Relaxed structures from a DFT study of Al(CH3)2Cl adsorbed on Al/Ni-terminated NiAl(110) precovered with 2.4 acac per nm²

They can include metastable forms and reference structures, such as a clean host or a free molecule. Learned potentials proposed many of the starting structures, and made any amorphous part.

A slab (Al57C22ClH34Ni56O8), relaxed in rev-vdW-DF2 with the first 56 atoms held:
178
Lattice="14.112 0 0 -4.704 11.6418 0 0 0 27.5" pbc="T T F"
Ni 0 0 6
Ni 7.056 0 6
Al 4.704 0.832 6
Al 11.76 0.832 6
Ni 2.352 1.663 6
Ni 9.408 1.663 6
Al 0 2.495 6
Al 7.056 2.495 6
Ni 4.704 3.326 6
Ni 11.76 3.326 6
Al 2.352 4.158 6
Al 9.408 4.158 6
Ni 0 4.989 6
Ni 7.056 4.989 6
Al -2.352 5.821 6
Al 4.704 5.821 6
Ni 2.352 6.652 6
Ni 9.408 6.652 6
Al 0 7.484 6
Al 7.056 7.484 6
Ni -2.352 8.316 6
Ni 4.704 8.316 6
Al 2.352 9.147 6
Al 9.408 9.147 6
Ni 0 9.979 6
Ni 7.056 9.979 6
Al -2.352 10.81 6
Al 4.704 10.81 6
Ni 3.528 0 8.037
Ni 10.584 0 8.037
Al 1.176 0.832 8.037
Al 8.232 0.832 8.037
Ni 5.88 1.663 8.037
Ni 12.936 1.663 8.037
Al 3.528 2.495 8.037
Al 10.584 2.495 8.037
Ni 1.176 3.326 8.037
Ni 8.232 3.326 8.037
Al -1.176 4.158 8.037
Al 5.88 4.158 8.037
Ni 3.528 4.989 8.037
Ni 10.584 4.989 8.037
Al 1.176 5.821 8.037
Al 8.232 5.821 8.037
Ni -1.176 6.652 8.037
Ni 5.88 6.652 8.037
Al 3.528 7.484 8.037
Al 10.584 7.484 8.037
Ni 1.176 8.316 8.037
Ni 8.232 8.316 8.037
Al -1.176 9.147 8.037
Al 5.88 9.147 8.037
Ni -3.528 9.979 8.037
Ni 3.528 9.979 8.037
Al 1.176 10.81 8.037
Al 8.232 10.81 8.037
Ni 0.015 0.009 10.049
Al 4.674 0.814 10.028
Al 11.788 0.86 9.994
Al -0.003 2.491 10.021
Ni 4.689 3.319 10.007
Ni 11.796 3.363 10.017
Al 2.339 4.14 10.043
Al 11.75 5.828 10.019
Ni 2.34 6.624 10.015
Ni 9.404 6.676 10.022
Al -0.007 7.471 10.05
Ni -2.347 8.331 10.05
Al 2.35 9.145 10.046
Ni 7.079 9.991 10.017
Al -2.376 10.797 10.018
Ni 9.392 1.65 10.146
Ni 2.334 1.656 10.093
Al 7.076 2.503 10.085
Al 9.425 4.162 10.058
Ni -0.009 4.987 10.099
Ni 7.077 4.995 10.089
Al 4.743 5.838 10.077
Al 7.043 7.478 10.082
Ni 4.698 8.311 10.076
Al 9.4 9.144 10.053
Ni -0.016 9.966 10.096
Al 4.684 10.808 10.101
Ni 2.334 11.625 10.242
Ni 10.733 0.093 11.892
Ni 5.786 1.619 11.884
Ni 13.001 1.68 11.934
Ni 1.109 3.273 11.911
Ni 3.505 4.96 11.894
Ni -1.21 6.594 11.917
Ni 1.149 8.305 11.919
Ni -3.523 9.996 11.941
Ni -1.296 11.615 11.899
Ni 8.277 3.485 12.026
Ni 10.668 5.014 11.961
Ni 8.23 8.315 12.041
Ni 3.473 9.796 12.04
Al 10.7 2.544 12.085
Al 5.837 4.131 12.101
Al 8.318 5.868 12.148
Ni 5.921 6.688 12.141
Al 3.482 7.409 12.126
Al 5.923 9.209 12.058
Al 10.583 7.491 12.158
Al 8.264 10.812 12.16
Al 8.267 0.816 12.272
Al 1.194 5.807 12.324
Al 3.519 2.498 12.35
Al -1.212 9.096 12.386
Al 1.037 10.792 12.373
Al 1.15 0.811 12.596
Al -1.16 4.133 12.611
O 8.23 2.103 13.653
O 3.721 11.144 13.651
O 0.929 5.656 14.134
O 3.184 2.355 14.158
O -1.207 9.029 14.233
O 0.935 10.963 14.23
O 0.877 0.768 14.438
Al 7.645 7.948 14.434
O -1.374 4.062 14.468
Cl 5.642 6.768 14.664
H 3.433 4.928 14.771
C 8.535 2.043 14.923
H 1.241 8.187 14.859
H 6.56 10.359 14.892
C 3.938 11.228 14.931
H 5.668 1.787 15.043
H 9.171 4.051 15.124
H 9.773 6.478 15.127
H 4.417 9.15 15.145
C 2.727 2.986 15.186
C 0.549 6.227 15.223
H -3.658 9.345 15.236
C 0.234 11.445 15.201
C -1.585 9.718 15.253
C 7.317 9.696 15.338
H 8.269 10.253 15.305
C 0.752 1.486 15.499
H 7.479 3.781 15.514
C 8.809 0.831 15.556
C 8.488 3.347 15.628
C 3.469 4.208 15.611
C -1.359 4.66 15.602
C 8.848 6.844 15.598
H 2.392 7.176 15.747
C 1.323 7.428 15.661
C 3.911 9.956 15.699
C -0.939 10.872 15.707
C 5.457 1.054 15.842
H 12.781 1.152 15.79
H 4.536 3.984 15.763
H 2.856 9.654 15.813
C 1.585 2.555 15.868
C -2.815 9.226 15.941
C -0.52 5.728 15.97
H 8.283 5.979 15.976
H -2.725 8.147 16.137
H 6.407 0.844 16.355
C -0.403 1.123 16.386
H 11.401 3.176 16.36
H 7.059 9.529 16.4
H 3.051 4.671 16.515
H 9.123 7.459 16.472
H 9.024 0.844 16.625
H 4.743 1.477 16.559
C 11.737 4.189 16.609
H 10.864 4.863 16.571
H 0.955 7.848 16.607
H -1.394 11.38 16.558
H 13.818 0.085 16.736
H 8.741 3.268 16.692
H 4.363 10.066 16.692
H 1.307 3.109 16.765
H -0.709 6.187 16.941
H -3.038 9.765 16.871
H -0.49 1.79 17.252
H 12.134 4.219 17.634

A slab (Al57C22ClH34Ni56O8), relaxed in rev-vdW-DF2 with the first 56 atoms held:
178
Lattice="14.112 0 0 -4.704 11.6418 0 0 0 27.5" pbc="T T F"
Ni 0 0 6
Ni 7.056 0 6
Al 4.704 0.832 6
Al 11.76 0.832 6
Ni 2.352 1.663 6
Ni 9.408 1.663 6
Al 0 2.495 6
Al 7.056 2.495 6
Ni 4.704 3.326 6
Ni 11.76 3.326 6
Al 2.352 4.158 6
Al 9.408 4.158 6
Ni 0 4.989 6
Ni 7.056 4.989 6
Al -2.352 5.821 6
Al 4.704 5.821 6
Ni 2.352 6.652 6
Ni 9.408 6.652 6
Al 0 7.484 6
Al 7.056 7.484 6
Ni -2.352 8.316 6
Ni 4.704 8.316 6
Al 2.352 9.147 6
Al 9.408 9.147 6
Ni 0 9.979 6
Ni 7.056 9.979 6
Al -2.352 10.81 6
Al 4.704 10.81 6
Ni 3.528 0 8.037
Ni 10.584 0 8.037
Al 1.176 0.832 8.037
Al 8.232 0.832 8.037
Ni 5.88 1.663 8.037
Ni 12.936 1.663 8.037
Al 3.528 2.495 8.037
Al 10.584 2.495 8.037
Ni 1.176 3.326 8.037
Ni 8.232 3.326 8.037
Al -1.176 4.158 8.037
Al 5.88 4.158 8.037
Ni 3.528 4.989 8.037
Ni 10.584 4.989 8.037
Al 1.176 5.821 8.037
Al 8.232 5.821 8.037
Ni -1.176 6.652 8.037
Ni 5.88 6.652 8.037
Al 3.528 7.484 8.037
Al 10.584 7.484 8.037
Ni 1.176 8.316 8.037
Ni 8.232 8.316 8.037
Al -1.176 9.147 8.037
Al 5.88 9.147 8.037
Ni -3.528 9.979 8.037
Ni 3.528 9.979 8.037
Al 1.176 10.81 8.037
Al 8.232 10.81 8.037
Al 4.723 0.829 10.028
Al 11.719 0.794 9.998
Ni 9.387 1.655 10.043
Al 7.074 2.498 10.023
Ni 11.775 3.304 9.999
Ni 4.747 3.357 10.034
Al 2.393 4.185 10.005
Al 9.432 4.171 10.045
Ni 2.372 6.673 10.016
Al 7.033 7.461 10.038
Ni 4.719 8.287 10.022
Al 9.393 9.15 10.016
Al 2.352 9.164 10.044
Ni 7.027 9.979 10.018
Al 4.687 10.801 10.014
Ni 2.371 1.655 10.073
Al 0.029 2.489 10.079
Ni -0.035 4.978 10.146
Ni 7.069 4.987 10.092
Al 4.725 5.823 10.054
Al 11.756 5.821 10.089
Ni 9.391 6.665 10.097
Al -0.03 7.455 10.09
Al -2.353 10.796 10.05
Ni 9.387 11.636 10.116
Ni 7.073 0.007 10.184
Ni -2.364 8.295 10.201
Ni -0.015 9.965 10.167
Ni 3.481 0.123 11.911
Ni 12.853 1.518 11.857
Ni 5.931 1.694 11.898
Ni 8.243 3.321 11.909
Ni 1.334 3.432 11.905
Ni 1.215 8.317 11.937
Ni 8.129 8.42 11.862
Ni 3.606 9.98 11.928
Ni -3.711 10.132 11.908
Ni 5.792 11.591 11.936
Ni 10.777 4.696 11.993
Ni 3.587 5.015 11.977
Al 10.601 2.367 12.136
Al 3.598 2.551 12.137
Al 1.235 5.87 12.117
Ni -1.238 6.585 12.139
Ni 5.853 6.606 12.062
Al 8.259 5.875 12.223
Al 3.54 7.505 12.16
Al 10.479 7.624 12.222
Al 5.843 9.118 12.201
Al 1.141 0.968 12.315
Al -1.075 3.893 12.306
Al -1.153 9.096 12.276
Al 1.161 10.8 12.295
Al 5.946 4.127 12.373
Al 8.099 10.818 12.527
Al 8.218 0.846 12.647
O 9.65 6.468 13.455
O -2.775 9.002 13.47
O -0.557 10.536 13.521
C 10.662 5.438 13.792
O 2.226 11.153 13.832
O 0.994 0.999 14.137
O -0.804 4.199 14.105
C -2.166 6.165 14.057
O 8.694 1.424 14.383
C -0.985 5.48 14.393
O 8.108 10.923 14.362
Al 5.433 6.214 14.501
H 4.436 1.295 14.642
H -2.26 7.103 14.613
H 1.833 8.689 14.554
H 9.204 4.14 14.739
C -0.995 10.934 14.745
Cl 6.137 3.96 14.814
C -2.936 9.369 14.771
H 9.123 8.798 14.859
H 1.437 3.389 15.031
C 10.171 4.615 14.962
C 2.505 10.644 15.02
H 3.125 5.192 15.057
H 1.038 5.864 15.075
C 0.548 1.48 15.241
H 10.903 3.825 15.178
C -0.002 6.09 15.347
H 3.041 6.946 15.335
H 7.811 6.883 15.319
H 6.736 8.294 15.298
C -2.093 10.312 15.333
C 4.383 0.457 15.367
C 3.687 6.062 15.432
H -0.135 7.177 15.422
C 1.815 9.392 15.413
C 6.788 7.221 15.538
C 10.022 8.78 15.496
C 8.057 11.495 15.51
C 8.697 0.897 15.558
H 0.746 9.578 15.628
H 5.426 0.263 15.662
C 1.308 2.632 15.822
H 10.183 7.724 15.763
C 13.558 0.936 15.918
H 10.059 5.249 15.865
C 3.395 11.303 15.862
H 6.092 10.799 15.982
H 2.318 2.31 16.119
H 3.835 0.783 16.26
H 10.402 1.927 16.346
H -0.175 5.644 16.345
H 2.279 8.933 16.295
H -2.349 10.643 16.341
H 9.828 9.342 16.42
H 3.887 5.904 16.508
C 7.072 10.899 16.474
C 9.364 1.697 16.635
H 6.599 7.09 16.619
H 8.84 2.661 16.736
H 0.8 3.079 16.685
H 7.392 9.875 16.727
H 13.333 1.361 16.896
H 3.541 10.89 16.86
H 6.978 11.483 17.398
H 9.355 1.178 17.6

A slab (Al57C22ClH34Ni56O8), relaxed in rev-vdW-DF2 with the first 56 atoms held:
178
Lattice="14.112 0 0 -4.704 11.6418 0 0 0 27.5" pbc="T T F"
Ni 0 0 6
Ni 7.056 0 6
Al 4.704 0.832 6
Al 11.76 0.832 6
Ni 2.352 1.663 6
Ni 9.408 1.663 6
Al 0 2.495 6
Al 7.056 2.495 6
Ni 4.704 3.326 6
Ni 11.76 3.326 6
Al 2.352 4.158 6
Al 9.408 4.158 6
Ni 0 4.989 6
Ni 7.056 4.989 6
Al -2.352 5.821 6
Al 4.704 5.821 6
Ni 2.352 6.652 6
Ni 9.408 6.652 6
Al 0 7.484 6
Al 7.056 7.484 6
Ni -2.352 8.316 6
Ni 4.704 8.316 6
Al 2.352 9.147 6
Al 9.408 9.147 6
Ni 0 9.979 6
Ni 7.056 9.979 6
Al -2.352 10.81 6
Al 4.704 10.81 6
Ni 3.528 0 8.037
Ni 10.584 0 8.037
Al 1.176 0.832 8.037
Al 8.232 0.832 8.037
Ni 5.88 1.663 8.037
Ni 12.936 1.663 8.037
Al 3.528 2.495 8.037
Al 10.584 2.495 8.037
Ni 1.176 3.326 8.037
Ni 8.232 3.326 8.037
Al -1.176 4.158 8.037
Al 5.88 4.158 8.037
Ni 3.528 4.989 8.037
Ni 10.584 4.989 8.037
Al 1.176 5.821 8.037
Al 8.232 5.821 8.037
Ni -1.176 6.652 8.037
Ni 5.88 6.652 8.037
Al 3.528 7.484 8.037
Al 10.584 7.484 8.037
Ni 1.176 8.316 8.037
Ni 8.232 8.316 8.037
Al -1.176 9.147 8.037
Al 5.88 9.147 8.037
Ni -3.528 9.979 8.037
Ni 3.528 9.979 8.037
Al 1.176 10.81 8.037
Al 8.232 10.81 8.037
Al 4.716 0.836 10.037
Al 11.765 0.826 10.027
Al -0.004 2.482 10.047
Al 7.071 2.499 10.029
Ni 4.696 3.319 10.036
Al 2.346 4.151 10.023
Al 9.403 4.155 10.033
Al 11.756 5.814 10.046
Ni 9.394 6.667 10.008
Al -0.018 7.465 9.994
Ni -2.351 8.325 10.044
Al 9.394 9.13 10.046
Ni 7.079 9.96 10.024
Al 4.729 10.834 9.998
Ni -4.692 11.632 10.035
Ni 2.352 11.633 10.04
Ni 2.352 1.663 10.107
Ni 9.437 1.686 10.075
Ni 11.76 3.325 10.13
Ni -0.008 4.983 10.064
Ni 7.054 5.005 10.065
Al 4.729 5.84 10.094
Ni 2.341 6.633 10.129
Al 7.044 7.473 10.092
Ni 4.714 8.319 10.09
Al 2.347 9.144 10.095
Ni -0.011 9.969 10.109
Al -2.36 10.801 10.06
Ni 3.549 0.011 11.895
Ni 10.603 0.022 11.928
Ni 12.912 1.638 11.92
Ni 5.901 1.664 11.92
Ni 1.188 3.323 11.91
Ni 3.481 4.94 11.9
Ni 10.576 4.945 11.917
Ni -1.137 6.659 11.919
Ni 1.026 8.216 11.889
Ni -3.561 9.945 11.928
Ni 3.639 10.072 11.9
Ni 8.242 3.332 11.962
Al 5.889 4.118 12.114
Al 8.308 5.795 12.14
Ni 5.924 6.674 12.147
Al 10.587 7.447 12.125
Ni 8.228 8.28 12.054
Al 5.926 9.215 12.123
Al 8.238 0.856 12.15
Al 3.526 7.536 12.171
Al 8.231 10.804 12.159
Al 1.15 0.8 12.333
Al -1.145 4.154 12.329
Al 1.216 10.798 12.277
Al 3.548 2.49 12.442
Al -1.223 9.136 12.431
Al 10.577 2.473 12.503
Al 1.189 5.767 12.56
O 2.942 7.621 13.876
O 1.387 0.915 14.146
O -1.554 4.107 14.131
O 1.044 10.561 14.096
O 10.477 2.203 14.336
O 3.706 2.574 14.28
O -1.429 9.222 14.269
O 1.216 5.559 14.433
Al 7.551 7.792 14.412
Cl 5.684 6.374 14.533
H 11.405 6.662 14.728
H 3.588 9.94 14.802
H 6.221 1.428 14.931
H -0.993 6.47 15.043
H 6.371 10.169 14.962
H 13.136 1.719 15.068
C 11.925 4.667 15.105
C 2.795 7.985 15.099
H 9.039 5.729 15.179
C 0.626 11.169 15.156
C 1.112 1.475 15.272
C -1.542 9.94 15.326
C -1.979 6.122 15.362
C 7.096 9.469 15.404
H -3.659 9.842 15.401
C 3.268 2.739 15.474
C 10.42 2.727 15.51
H 8.056 10.013 15.476
C 1.332 6.046 15.616
C 8.714 6.694 15.592
C 3.573 9.162 15.583
C 6.209 0.614 15.684
H 4.616 8.849 15.742
H 7.242 0.25 15.766
C -0.273 1.287 15.805
C -0.587 10.865 15.779
H 13.59 0.218 15.879
C 11.024 3.933 15.888
H 9.607 7.251 15.913
C 2.054 2.238 15.972
H 3.972 4.667 16.047
C 1.98 7.244 15.957
C -2.813 9.748 16.101
H 8.498 2.151 16.213
H 5.182 3.4 16.188
H 9.754 0.913 16.419
C 4.117 3.615 16.352
H 0.161 4.397 16.364
H -2.186 6.386 16.408
H 6.782 9.225 16.436
C 9.553 1.993 16.492
H 8.107 6.486 16.493
H -2.853 8.727 16.51
H 3.172 9.559 16.526
H 5.868 1.008 16.65
C 0.742 5.241 16.749
H -0.831 11.42 16.684
H -0.421 1.771 16.779
H 10.7 4.374 16.831
H -2.919 10.469 16.922
H 1.782 2.54 16.983
H 1.927 7.559 17
H 3.869 3.514 17.417
H 1.551 4.858 17.39
H 0.106 5.878 17.381
H 9.704 2.335 17.523

A slab (Al57C22ClH34Ni56O8), relaxed in rev-vdW-DF2 with the first 56 atoms held:
178
Lattice="14.112 0 0 -4.704 11.6418 0 0 0 27.5" pbc="T T F"
Ni 0 0 6
Ni 7.056 0 6
Al 4.704 0.832 6
Al 11.76 0.832 6
Ni 2.352 1.663 6
Ni 9.408 1.663 6
Al 0 2.495 6
Al 7.056 2.495 6
Ni 4.704 3.326 6
Ni 11.76 3.326 6
Al 2.352 4.158 6
Al 9.408 4.158 6
Ni 0 4.989 6
Ni 7.056 4.989 6
Al -2.352 5.821 6
Al 4.704 5.821 6
Ni 2.352 6.652 6
Ni 9.408 6.652 6
Al 0 7.484 6
Al 7.056 7.484 6
Ni -2.352 8.316 6
Ni 4.704 8.316 6
Al 2.352 9.147 6
Al 9.408 9.147 6
Ni 0 9.979 6
Ni 7.056 9.979 6
Al -2.352 10.81 6
Al 4.704 10.81 6
Ni 3.528 0 8.037
Ni 10.584 0 8.037
Al 1.176 0.832 8.037
Al 8.232 0.832 8.037
Ni 5.88 1.663 8.037
Ni 12.936 1.663 8.037
Al 3.528 2.495 8.037
Al 10.584 2.495 8.037
Ni 1.176 3.326 8.037
Ni 8.232 3.326 8.037
Al -1.176 4.158 8.037
Al 5.88 4.158 8.037
Ni 3.528 4.989 8.037
Ni 10.584 4.989 8.037
Al 1.176 5.821 8.037
Al 8.232 5.821 8.037
Ni -1.176 6.652 8.037
Ni 5.88 6.652 8.037
Al 3.528 7.484 8.037
Al 10.584 7.484 8.037
Ni 1.176 8.316 8.037
Ni 8.232 8.316 8.037
Al -1.176 9.147 8.037
Al 5.88 9.147 8.037
Ni -3.528 9.979 8.037
Ni 3.528 9.979 8.037
Al 1.176 10.81 8.037
Al 8.232 10.81 8.037
Al 4.714 0.836 10.038
Al 11.765 0.826 10.027
Al -0.004 2.483 10.047
Al 7.071 2.501 10.029
Ni 4.694 3.32 10.036
Al 2.345 4.152 10.024
Al 9.403 4.156 10.033
Al 11.754 5.815 10.046
Ni 9.393 6.668 10.009
Al -0.019 7.465 9.995
Ni -2.352 8.325 10.044
Al 9.394 9.131 10.047
Ni 7.079 9.961 10.023
Al 4.729 10.835 9.998
Ni -4.692 11.633 10.035
Ni 2.35 11.634 10.04
Ni 2.351 1.665 10.107
Ni 9.437 1.687 10.075
Ni 11.76 3.326 10.13
Ni -0.009 4.984 10.064
Ni 7.054 5.006 10.066
Al 4.728 5.841 10.093
Ni 2.34 6.635 10.127
Al 7.043 7.474 10.092
Ni 4.712 8.319 10.093
Al 2.347 9.145 10.096
Ni -0.012 9.97 10.109
Al -2.361 10.802 10.059
Ni 3.544 0.012 11.896
Ni 10.602 0.022 11.927
Ni 12.912 1.639 11.92
Ni 5.9 1.667 11.919
Ni 1.185 3.325 11.911
Ni 3.48 4.944 11.901
Ni 10.574 4.946 11.918
Ni -1.14 6.66 11.919
Ni 1.024 8.219 11.889
Ni -3.56 9.948 11.929
Ni 3.638 10.075 11.9
Ni 8.242 3.334 11.962
Al 8.237 0.858 12.149
Al 5.888 4.12 12.114
Al 8.307 5.796 12.142
Ni 5.921 6.675 12.147
Al 10.586 7.449 12.127
Ni 8.227 8.281 12.054
Al 5.926 9.216 12.121
Al 3.522 7.532 12.173
Al 8.232 10.805 12.158
Al 1.15 0.802 12.339
Al -1.147 4.155 12.331
Al 1.214 10.801 12.275
Al 3.546 2.492 12.44
Al -1.224 9.137 12.437
Al 10.576 2.474 12.503
Al 1.185 5.769 12.557
O 2.949 7.662 13.878
O -1.561 4.098 14.131
O 1.04 10.574 14.095
O 1.38 0.917 14.153
O 10.479 2.182 14.333
O 3.697 2.583 14.278
O -1.425 9.219 14.275
O 1.215 5.589 14.431
Al 7.55 7.8 14.414
Cl 5.678 6.392 14.535
H 11.376 6.639 14.728
H 3.59 9.976 14.809
H 6.199 1.452 14.909
H -1.021 6.464 15.047
H 6.367 10.178 14.953
H 13.124 1.674 15.07
C 11.915 4.65 15.106
C 2.791 8.022 15.1
H 9.032 5.736 15.199
C 0.617 11.188 15.15
C 1.106 1.483 15.276
C -1.54 9.94 15.331
C -2.005 6.107 15.364
C 7.098 9.484 15.396
H -3.656 9.818 15.418
C 10.438 2.69 15.515
C 3.255 2.761 15.468
H 8.054 10.033 15.458
C 1.325 6.082 15.612
C 8.705 6.705 15.606
C 3.566 9.198 15.591
C 6.19 0.645 15.669
H 7.226 0.289 15.756
C -0.274 1.283 15.818
H 4.607 8.883 15.761
C -0.592 10.877 15.775
H 13.614 0.211 15.927
C 11.026 3.904 15.893
H 9.595 7.262 15.933
C 2.042 2.26 15.969
H 3.949 4.698 16.021
C 1.97 7.281 15.952
C -2.804 9.738 16.114
H 5.164 3.438 16.182
H 8.547 2.071 16.271
C 4.097 3.65 16.34
H 9.828 0.848 16.407
H 0.156 4.431 16.363
H -2.216 6.37 16.409
H 6.79 9.247 16.432
C 9.613 1.923 16.509
H 8.09 6.501 16.502
H -2.829 8.717 16.527
H 3.157 9.596 16.53
H 5.844 1.044 16.631
C 0.732 5.279 16.747
H -0.841 11.436 16.677
H -0.431 1.793 16.777
H 10.708 4.334 16.843
H -2.913 10.46 16.933
H 1.768 2.571 16.976
H 1.912 7.598 16.994
H 3.845 3.561 17.405
H 1.54 4.903 17.393
H 0.091 5.917 17.373
H 9.794 2.246 17.542

A slab (Al57C22ClH34Ni56O8), relaxed in rev-vdW-DF2 with the first 56 atoms held:
178
Lattice="14.112 0 0 -4.704 11.6418 0 0 0 27.5" pbc="T T F"
Ni 0 0 6
Ni 7.056 0 6
Al 4.704 0.832 6
Al 11.76 0.832 6
Ni 2.352 1.663 6
Ni 9.408 1.663 6
Al 0 2.495 6
Al 7.056 2.495 6
Ni 4.704 3.326 6
Ni 11.76 3.326 6
Al 2.352 4.158 6
Al 9.408 4.158 6
Ni 0 4.989 6
Ni 7.056 4.989 6
Al -2.352 5.821 6
Al 4.704 5.821 6
Ni 2.352 6.652 6
Ni 9.408 6.652 6
Al 0 7.484 6
Al 7.056 7.484 6
Ni -2.352 8.316 6
Ni 4.704 8.316 6
Al 2.352 9.147 6
Al 9.408 9.147 6
Ni 0 9.979 6
Ni 7.056 9.979 6
Al -2.352 10.81 6
Al 4.704 10.81 6
Ni 3.528 0 8.037
Ni 10.584 0 8.037
Al 1.176 0.832 8.037
Al 8.232 0.832 8.037
Ni 5.88 1.663 8.037
Ni 12.936 1.663 8.037
Al 3.528 2.495 8.037
Al 10.584 2.495 8.037
Ni 1.176 3.326 8.037
Ni 8.232 3.326 8.037
Al -1.176 4.158 8.037
Al 5.88 4.158 8.037
Ni 3.528 4.989 8.037
Ni 10.584 4.989 8.037
Al 1.176 5.821 8.037
Al 8.232 5.821 8.037
Ni -1.176 6.652 8.037
Ni 5.88 6.652 8.037
Al 3.528 7.484 8.037
Al 10.584 7.484 8.037
Ni 1.176 8.316 8.037
Ni 8.232 8.316 8.037
Al -1.176 9.147 8.037
Al 5.88 9.147 8.037
Ni -3.528 9.979 8.037
Ni 3.528 9.979 8.037
Al 1.176 10.81 8.037
Al 8.232 10.81 8.037
Ni 2.365 1.676 10.037
Ni 9.426 1.681 10.03
Al 0.002 2.486 10.035
Al 7.065 2.491 10.029
Al 2.353 4.159 10.042
Al 9.41 4.161 10.048
Al 4.703 5.824 10.046
Al 11.758 5.822 10.041
Ni 2.353 6.652 9.991
Ni 9.407 6.653 9.997
Al 7.063 7.481 10.046
Al 2.351 9.14 10.042
Al 9.404 9.139 10.048
Al -2.361 10.807 10.034
Al 4.702 10.815 10.038
Ni 2.34 11.624 10.041
Ni 9.39 11.623 10.03
Al 4.706 0.829 10.052
Al 11.761 0.831 10.052
Ni 4.71 3.33 10.142
Ni 11.763 3.327 10.144
Ni -0.022 4.971 10.059
Ni 7.037 4.977 10.056
Al 0.006 7.479 10.05
Ni -2.333 8.326 10.058
Ni 4.727 8.33 10.056
Ni -0.003 9.971 10.146
Ni 7.054 9.976 10.147
Ni 5.909 1.668 11.91
Ni 12.95 1.662 11.926
Ni 1.174 3.316 11.92
Ni 8.229 3.318 11.926
Ni 3.524 4.986 11.925
Ni 10.592 4.994 11.928
Ni -1.175 6.639 11.929
Ni 5.891 6.651 11.934
Ni 1.195 8.311 11.939
Ni 8.234 8.308 11.945
Ni -3.534 9.965 11.932
Ni 3.526 9.97 11.924
Ni -1.19 11.623 11.905
Ni 5.88 11.633 11.925
Al 1.174 0.816 12.144
Al 8.249 0.826 12.145
Al 1.198 5.826 12.156
Al 8.253 5.824 12.166
Al 3.518 7.461 12.156
Al 10.571 7.465 12.171
Al 3.523 2.459 12.384
Al 10.575 2.464 12.421
Al -1.145 4.151 12.42
Al 5.913 4.162 12.397
Al -1.189 9.108 12.39
Al 5.863 9.113 12.398
Al 1.198 10.818 12.409
Al 8.266 10.819 12.407
O 3.433 2.46 14.228
O 5.724 4.098 14.232
O -1.067 9.247 14.217
O 1.18 10.969 14.25
O 10.61 2.664 14.267
O -1.129 4.236 14.273
O 5.809 9.207 14.268
O 8.062 10.784 14.271
H 5.787 6.678 14.933
H 12.857 1.672 14.976
H 8.165 3.476 14.961
H -3.549 9.91 15.016
H 3.427 10.212 15
H -0.897 6.777 15.12
H 6.066 1.773 15.242
H 1.025 3.011 15.249
C 10.266 3.486 15.199
C 5.113 4.696 15.2
C -1.735 4.84 15.239
C -1.446 9.969 15.217
C 3.134 3.168 15.259
C 5.48 9.882 15.29
C 7.543 11.327 15.294
C 0.572 11.452 15.277
C 3.896 4.245 15.73
C 11.085 4.519 15.68
C 5.77 5.918 15.74
C 12.885 0.935 15.8
C 8.898 3.289 15.771
H 3.782 8.684 15.805
C -2.79 9.658 15.783
C 4.073 9.745 15.772
C -0.668 11.004 15.753
C 1.857 2.791 15.944
C -0.979 5.967 15.87
C 6.379 10.791 15.939
H -0.168 0.737 16.014
C 5.98 0.941 15.964
H 6.825 5.723 15.976
H -2.898 8.578 15.956
H 1.849 1.704 16.116
H 8.769 2.237 16.066
H 0.051 5.649 16.093
H 7.005 0.634 16.222
H 10.682 5.123 16.494
H 8.687 3.951 16.621
H 3.509 4.78 16.598
H 5.263 6.326 16.623
Cl 8.414 7.99 16.557
H -1.064 11.509 16.634
H 12.396 1.349 16.69
H -3.008 10.203 16.71
H 3.897 10.219 16.745
H 5.921 11.444 16.69
H -1.461 6.354 16.776
H 5.459 1.288 16.865
H 1.7 3.324 16.89
Al 7.3 9.497 17.649
H 5.066 8.155 17.998
H 9.333 11.1 18.076
C 5.718 8.806 18.598
C 8.441 10.77 18.629
H 12.599 0.029 18.953
H 5.093 9.615 19.012
H 6.069 8.207 19.456
H 8.798 10.27 19.545
